Simulation summary

reaction Mo(cyclo[C(CH2CH2)CHCHCHCH])(EtCp)* → Mo(EtCp)* + cyclo[C(CH2CH2)CHCHCHCH]* on Mo(110) by optB88-vdW//rev-vdW-DF2 (remark: the same calculation in rev-vdW-DF2 missed its lab check) → ETS − EIS, with the adsorbed reactant as initial state 0.35 eV
a-InGaZnO4 (low density, 4.75 g/cc), O atom (bonded to 2 Ga and 1 Zn; 2.88 Å from the defect) at interstitial H (charge -1; as a hydroxyl; nearest metals Zn at 2.6 Å, Zn at 2.6 Å, In at 2.7 Å, Ga at 2.8 Å and Ga at 3.1 Å) by LAK on r²SCAN geometries (remark: such values missed their lab check; a learned potential made the glass; metals trap two of the electrons, and in HSE06 such forms are almost never as stable as charge +1) → ¹⁷O quadrupole coupling constant (C_Q) -4.46 MHz
a-SiO2 with 4.1 surface OH sites per nm², band of the symmetric N-C stretch of CH3 bonded to N (mixed with the rock of CH3 bonded to N; one mode per cell) at the reacting site before the step O-H* + O-SiMe2(NMe2)* → (O)2SiMe2* + HNMe2 (earlier: SiMe2(NMe2)2 binds at O-H and loses NMe2 as HNMe2), computational cell 1.5 nm² in area by r²SCAN+rVV10 (remark: such values missed their lab check in r2SCAN+rVV10; one small patch, and a learned potential made the glass) → harmonic wavenumber 965 cm-1
monoclinic HfO2, Li–Si complex (Li_i–Si_Hf), C1-symmetric defect with net charge -1 by HSE06 at r²SCAN's lattice → average distance between the defect Si atom and 2 neighboring O atoms 1.706 Å, average distance between the defect Li atom and 2 neighboring O atoms 1.951 Å
reaction Ru(cyclo[CCHCHCHCHCH])(chd)* → Ru(chd)* + cyclo[CCHCHCHCHCH]* on Ru(0001) precovered with 7.5 CO per nm², 1.59 nm² cell, chd: 1,3-cyclohexadiene by optB88-vdW//rev-vdW-DF2 (remark: the same calculation in rev-vdW-DF2 missed its lab check on clean surfaces' barriers) → ETS − EIS, with the adsorbed reactant as initial state 0.63 eV, reverse barrier referenced to the products adsorbed separately 0.37 eV
As substituting for Si at the Σ5 (001) twist grain boundary in diamond-cubic Si, substituting for Si 0.7 Å from the boundary plane, charge 0, one solute atom per 1.48 nm² by r²SCAN (remark: not checked against measurements; a carrier is delocalized, so it depends on the cell's size) → solute segregation energy, referenced to a substitutional site in bulk Si (negative values favour segregation) -0.19 eV
Ti-doped tetragonal Hf0.5Zr0.5O2 (P42/nmc) with 6.25% of the cation sites substituted, lattice-matched to the polar phase's (111) plane under +2% biaxial strain, own minimum-energy orientation, cation disorder from a single Hf15Zr15Ti2O64 SQS by DFT-LDA (remark: not checked against measurements; the tetragonal cell is distorted, and is tetragonal only on average) → ε∞ (mean) 5.41
bond scission step CH3CCH* → CH3CC* + H* on the Al/Ni-terminated (110) facet of NiAl decorated with Al adatoms at 12.8 nm⁻², slab area 0.94 × 10⁻¹⁴ cm² per cell by harmonic transition-state theory on optB88-vdW//rev-vdW-DF2 (remark: the same calculation in rev-vdW-DF2 missed its lab check on clean surfaces' barriers) → log₁₀ of the forward rate constant kf (s⁻¹) at 200 °C -4.9, log₁₀ of the forward rate constant kf (s⁻¹) at 300 °C -1.8, log₁₀ of the forward rate constant kf (s⁻¹) at 400 °C 0.3, log10 of the reverse reaction rate per site in s⁻¹ at unit coverages and 300 °C 3.6, log10 of the reaction probability per incident gas molecule at 300 °C -3.2